First-principles data

Calculations on MoMn$_{3}$C (Pm$\bar{3}$m, no. 221) (double counting: fixed, bands: r2scan, kelvin: 600) with r2SCAN+DMFT at 600 K with a fixed double counting, paramagnetic yield a DMFT-calculated electronic gap of the paramagnet of 0.0 eV, a DMFT mass renormalization of 1.46, a coefficient of the T-linear electronic heat capacity per formula unit in DMFT of 7.7 mJ/(mol K²), a largest long-time local moment (z component, paramagnetic DMFT) of 0.23 μB and a largest DMFT instantaneous on-site magnetic moment (z component) of 1.94 μB.
With r2SCAN, we obtain for ordered FeGa$_{0.5}$Al$_{2.5}$ (Cmmm, no. 65) (without spin polarization) an enthalpy of formation of -0.20 eV per atom.
With r2SCAN+rVV10, we obtain for Ni$_{11}$IrTa$_{6}$Te$_{12}$ (Cm, no. 8) a cell volume per atom of 20.0 A^3/atom.
With r2SCAN+rVV10, we obtain for HfTiSe3 (P21/m) a cell volume per atom of 22.3 A^3/atom.
Calculations on C2MnNb2 (#164) with r2SCAN yield an enthalpy of formation of -0.18 eV per atom.
Calculations on AcNiO$_{3}$ (Pm$\bar{3}$m, no. 221) with r2SCAN yield a shear modulus of 112 GPa and a Young's modulus of 281 GPa.
Calculations on P2O2Te (C2/c) with r2SCAN+rVV10 yield a D$_{calc}$ of 3.69 g/cm³, a signed distance to the hull of all other phases (positive above) of 174 meV per atom and an E$_{coh}$ of 4.10 eV per atom.
With r2SCAN, we obtain for CaRuSiSe5 (P21) a cell volume per atom of 23.7 A^3/atom.
Calculations on AgMnSbO$_{4}$F$_{2}$ (P$\bar{1}$, no. 2) with r2SCAN+U+rVV10 yield a D$_{calc}$ of 6.26 g/cm³, a signed distance to the hull of all other phases (positive above) of 1 meV per atom and an electronic density of states at the Fermi level N(E$_{F}$) of 0.10 per eV per atom.
With r2SCAN, we obtain for strontium diiodide (SrI$_{2}$) (Pbca, no. 61) a theoretical direct band gap of 4.56 eV.
Calculations on the (101) surface plane of Zr$_{2}$TiO$_{6}$ (P$\bar{1}$, no. 2) with r2SCAN yield an E$_{surf}$ of 0.82 J/m2.
Calculations on ZnGaAsPo (P6$_{3}$mc, no. 186) with r2SCAN yield a K$_{0}$ of 53 GPa.